DFT results

At the r2SCAN+rVV10 level, polar orthorhombic (Pca21) HfO2 with Sr on 6.25% of the cation sites and W on 6.25% of the cation sites (stress-free, one quasi-random Hf28Sr2W2O64 cell, uniform polarization reversal with the polar and spacer layers swapping roles) (remark: another path to the same state is lower) shows a volume per cation site (at the transition state) of 35.35 Å³ and a calculated band gap (at the transition state) of 3.21 eV.
At the r2SCAN+rVV10 level, polar orthorhombic (Pca21) ZrO₂ with Er on 6.25% of the cation sites and compensating vacancies on 1.56% of the O sites (epitaxial constraint: polar phase (111), biaxial strain 0%, orientation of lowest energy for this phase, 1 SQS, Zr₃₀Er₂O₆₃) shows a volume per cation site of 34.24 Å³ and a mean in-plane stress (positive if tensile) of 0.1 GPa.